Simulation summary

amorphous indium zinc oxide with an atomic In:Zn ratio of 1:1, O atom (bonded to 3 In; 3.25 Å from the defect) at interstitial H (charge -1; as H on metal; nearest metals Zn at 1.6 Å, Zn at 1.6 Å, In at 2.9 Å, In at 2.9 Å and In at 3.2 Å) by DFT (r2SCAN) (remark: such values missed their lab check; a learned potential made the glass; usually not the lowest form at this charge; includes a lasting rearrangement of the glass) -> ¹⁷O quadrupole coupling constant (C_Q) 5.43 MHz, asymmetry ηQ of the quadrupole coupling tensor 0.30
InF3(01-12), ligand transfer F* + HI → I* + HF, which hands I to a top In atom (originally bonded to 6 F), 1.17 nm² cell by r2SCAN+rVV10 (remark: this method missed its lab check on barriers; a more strongly bound state lies off this path) -> effective barrier including desorption, defined as the largest rise from any state to a later state 0.55 eV
a Ge vacancy near the interface of Al2O3 on Ge(001), 4.7 Å into the Ge from interface 1, the upper (001) face of Ge against Al2O3, at a site bonded to 4 Ge by hybrid DFT (HSE06) (remark: one site in one model) -> net magnetic moment (spin only) in charge state +1 1 Bohr magnetons, R_min(Ge-Ge) across the vacancy (charge +1) 3.30 Å, peak single-atom spin from Hirshfeld population analysis, on Ge, in the +1 charge state 0.34 Bohr magnetons
monoclinic HfO2, scandium–scandium complex (Sc_Hf–Sc_Hf), charge -1, spin 1/2, about C1 symmetry, nucleus: Sc with 7 O at 2.06 to 2.26 Å, part of the defect, 2.14 Å from the atom with the most spin by r2SCAN on HSE06 geometries (remark: transition-metal guests' couplings missed their lab check; this charge is never the stable one) -> ⁴⁵Sc isotropic hfc constant -16.4 MHz, anisotropic hyperfine constant b of ⁴⁵Sc (A∥ = a + 2b) 0.38 MHz
nitrogen vacancy near the SiO2/GaN(1-100) interface, depth 4.4 Å in GaN from interface 1, 4 Ga nearest neighbours by hybrid DFT (HSE06) (remark: one site in one model) -> net magnetic moment (spin only) in charge state -1 0.00 Bohr magnetons, R_min(Ga-Ga) across the vacancy (charge -1) 2.66 Å
rhombohedral LiNbO3 (space group R3c), platinum replacing niobium by r2SCAN with HSE06 band edges -> E_ZPL (electron capture, initial charge 0) 3.13 eV, relaxation energy E_rel (electron capture, initial charge 0) 0.70 eV, average vibrational quantum for electron capture by a centre of charge 0 80 meV, Huang–Rhys factor S (lower bound, electron capture, q = 0) 8.8, classical nonradiative multiphonon (NMP) barrier for electron capture in charge state 0 2.11 eV, full width at half maximum of the emission band at room temperature for electron capture at charge 0 0.58 eV
Mn at the (21-31) twin interface of hcp Ru, one impurity atom per 0.93 nm² by DFT (r2SCAN) (remark: only its sign was checked against measurements; the host has moments that may be an artifact) -> free-surface minus interface segregation energy per solute atom (Rice-Wang, negative = embrittling), with the most stable site on either fracture surface -0.86 eV, change in work of separation per area, solute in the most favourable surface site on either side of the fracture -0.15 J/m²
clean (10-10) surface of wurtzite ZnO, surface Zn atom (bonded to 3 O, and to N of the adsorbate; 0.1 Å below the adsorbate-free surface's top heavy atom) beside the adsorbed product of the step SiH(NMe2)3 → SiH(NMe2)2* + NMe2*, adsorbate coverage of 0.75 per nm² by HSE06 ΔSCF on r2SCAN+rVV10 geometries (remark: its lab check passed, but had no case like this; its calibration, in a metal, may not carry over; the product may have lower forms) -> Zn 2p3/2 binding energy (referenced to the vacuum level of the adsorbate-free surface, calibrated to one measured line) 1027.30 eV
amorphous indium zinc oxide with an atomic In:Zn ratio of 1:5, O atom (bonded to 4 Zn; 3.78 Å from the defect) at an O vacancy holding one H (charge -1; as H on metal; the missing O was bonded to 1 In and 3 Zn; nearest metals Zn at 1.8 Å, Zn at 2.0 Å, Zn at 2.2 Å, In at 2.7 Å and Zn at 3.0 Å) by HSE06 on r2SCAN geometries (remark: such values missed their lab check; a learned potential made the glass; it may ionize in a larger cell; metals trap two of the electrons, and in HSE06 such forms are almost never as stable as charge +1; includes a lasting rearrangement of the glass) -> ¹⁷O quadrupole coupling constant (C_Q) 3.35 MHz
hexagonal La2O3, iron replacing lanthanum, net magnetization 4 μB (q = -1), 3 μB (q = -2) by DFT (r2SCAN) (remark: it has rearranged away from the named sites; such energies were too low in their lab check) -> vertical optical transition energy for electron ionization at q = -2 2.28 eV
amorphous SiBCN with 8% H (modelled as Si28B24N54C8H10), reaction Si-C + CH3OH → Si-OCH3 + H-C of one molecule with one Si-C bond, at one 1.82 Å bond picked for a low transition state, with the attacked Si bonded to 3 N and 1 C, and the leaving C to 1 B and 2 Si at angles of 106° and 133° to the bond by transition-state theory on r2SCAN+rVV10 (remark: not checked against measurements; the glass is a bond-switching model; other bonds change too; this glass's gap and easiest reactions may be those of defects; may be several orders of magnitude too high; the attacked bond doesn't fully break; counted from a lower form of the glass; no tunnelling or back reaction) -> log10 of the reaction rate per bond in s⁻¹ at 25 °C, in equilibrium with the gas at 1 bar 2.1
O vacancy with 2 added F atoms near the amorphous ZrO2/amorphous SiO2 interface, distance from interface 1 into the amorphous ZrO2: 1.2 Å by hybrid DFT (HSE06) (remark: one site in one model; shallow levels aren't counted) -> stable charge q between the valence and conduction band edges of a-ZrO2 0.00 e
the reaction SiClF* → SiCl* + F* on Si-terminated HfSi(210) (axes b < c < a) by r2SCAN+rVV10//rev-vdW-DF2 (remark: not checked against measurements) -> surface reaction energy ΔE, each adsorbate in its own cell -0.11 eV
a free-standing (110) film of 6 cation layers cut from tetragonal (P42/nmc) Hf0.5Zr0.5O2, indexed on a 3.6 × 3.6 × 5.2 Å cell, Hf and Zr in alternate planes, with 2 × (O replaced by NH) on each face per 26 Å² cell by r2SCAN on r2SCAN+rVV10 geometries (remark: not checked against measurements; the bare film is only metastable; it may have no barrier to the lower form; only metastable) -> ΔE per O → NH substitution vs. the bare slab (NH3 in, H2O out, negative if favorable) 0.922 eV
bond-cleaving attack of HF, accompanied by HCl, on the Si–N bond of the Si3N4 cluster model Si(OH)2F-NHSiH3 in water, 1 M pre-complexed etchant, +3 explicit H2O, associative route by ωB97M-V/SMD//B3LYP-D4 (remark: this method missed its lab check; the change with temperature is unreliable; ωB97M-V's Si-N barriers are far below those from measured etch rates) -> maximum Gibbs energy rise from the reactants or any minimum to a later transition state at 80 °C 40.4 kJ/mol, common logarithm of the transition-state theory (TST) rate per bond per second with 1 molar pre-associated etchant at 80 °C 6.9
tetragonal PbTiO3(001) thin film (space group P4mm) with aluminum (001) top and bottom electrodes shorted together, film of 16 cation layers, bottom termination TiO2, top termination PbO, face-centred cubic Al electrodes matched to the film lattice, ideal abrupt interfaces, single-domain, P directed toward the bottom interface by HSE06 band edges on the r2SCAN+rVV10 line-up (remark: this method missed its lab check; an electrode reconstructed; sensitive to the k-mesh; carriers spilled into the film in r2SCAN+rVV10, so barriers and fields reflect a pinned band edge, not the interface) -> Schottky barrier for electrons ΦBn (P away from the contact) 0.73 eV, n-type Schottky barrier with polarisation pointing towards the interface -0.05 eV, hole barrier height for polarization directed away from the interface 2.12 eV, hole barrier Φh at the interface with positive bound polarization charge 2.90 eV